[r²SCAN+rVV10] rocksalt MgO with 2 Mg replaced by Be in a supercell of 16 formula units, one quasi-random cell, (001) film at 0% biaxial strain, space group Cm (remark: not checked against measurements): average bond length dav of Be = 1.627 angstrom, shortest Be bond length = 1.595 angstrom, effective number of neighbours coordinating beryllium = 3, largest deviation of Be from its ideal lattice site = 0.78 angstrom, average bond length dav of Mg = 2.083 angstrom, shortest Mg bond length = 1.988 angstrom
[r²SCAN+rVV10] rocksalt MgO with 4 Mg replaced by Be in a supercell of 16 formula units, disorder represented by one quasirandom cell (P1), (001) film with both in-plane strains at -2% (remark: not checked against measurements): average bond length dav of Be = 1.591 angstrom, shortest Be bond length = 1.538 angstrom, effective number of neighbours coordinating beryllium = 2.9, largest deviation of Be from its ideal lattice site = 0.91 angstrom, average bond length dav of Mg = 2.060 angstrom, shortest Mg bond length = 1.945 angstrom
[r²SCAN+rVV10] 8-formula-unit cell of α-PbO₂-phase TiO₂ containing 1 Be and 1 W in place of Ti atoms, relaxed to zero stress, lowest-energy configuration sampled, SG P1 (remark: not checked against measurements; the α-PbO2-type cell is partly reconstructed; the α-PbO2-type cell's phonons weren't tested): average bond length dav of Be = 1.655 angstrom, effective number of neighbours coordinating beryllium = 3.8, average bond length dav of Ti = 1.938 angstrom, effective number of neighbours coordinating titanium = 5.5, average bond length dav of W = 1.899 angstrom, effective number of neighbours coordinating tungsten = 5.6
[r²SCAN+rVV10] wurtzite MgO with 6 Be for Mg in 16 formula units, SQS, no configurational averaging, zero stress, space group: P1 (remark: not checked against measurements; the wurtzite cell's phonons weren't tested): average bond length dav of Be = 1.673 angstrom, effective number of neighbours coordinating beryllium = 3.8, average bond length dav of Mg = 1.956 angstrom, effective number of neighbours coordinating magnesium = 4.1
[r²SCAN+rVV10] 180° ferroelectric domain wall lying in the (101̄0) plane of wurtzite BeO, IDB* (zigzag) inversion domain wall, biaxial strain -2% normal to the polar axis: lav(Be), domain interior = 1.624 angstrom, d_mean(Be) at the domain wall = 1.616 angstrom, d_mean(Be) at the domain-wall-motion transition state = 1.607 angstrom